First-principles data

HSE06 gives CsGeCl3 (Cmc21) a calculated energy gap of 2.36 eV.
HSE06 predicts that LiMoSe2 (P-1) has a calculated smallest valence-to-conduction band separation at the same k-point of 1.30 eV.